Computed values

Q: What does r2SCAN-D4//ωB97X-D3(BJ) give for the gas-phase silylation Ir(acac)(CO)2 + SiH4 → Ir(SiH3)(CO)2 + Hacac (Hacac: acetylacetone (enol), acac: acetylacetonate) (remark: not checked against measurements)?
A: The transition-state enthalpy at 298 K (relative to the separated reactants, singlet path, step 1 of 2) is 52.3 kJ/mol.

Task: estimate the r2SCAN molecular dynamics result for one impact of a neutral 25 eV Ar atom on bare (111) face of Cu (normally incident on a substrate at 0 K, aimed 0.1 Å off the outermost copper atom, along a line 0.10 Å from top-layer copper and 1.36 Å from copper 2.1 Å beneath the top) (remark: one trajectory, not a mean).
Answer: greatest depth of the Ar (below the host's highest atom, negative above it) -1.22 Å, closest approach of the projectile to any Cu atom 1.39 Å and greatest recoil energy of any of the slab's Cu atoms 18.47 eV

Task: estimate the optB86b-vdW on r2SCAN geometries result for Ag solute in orthorhombic NiSi (Pnma) (element-rich limits at μi = μi(pure element) or where a vacancy formation energy reaches zero, other compounds neglected) (remark: not checked against measurements).
Answer: equilibrium activation energy of diffusion as an interstitial, from its most stable site (Ni-rich) 4.11 eV and equilibrium activation energy of diffusion as an interstitial, from its most stable site (Si-rich) 3.37 eV

Q: What does RPBE on rescaled r2SCAN geometries give for an additional F atom in a-MoN (before zero-point correction, for one supercell, atom in its lowest-energy position 2.12 Å, 2.13 Å and 2.30 Å from three nearby Mo atoms) (remark: not checked against measurements; a most stable site has a host atom moved to another place, and a lower one may have been missed; a learned potential made the glass)?
A: The solution energy at the most stable site (per atom, from F2 gas) is -2.21 eV.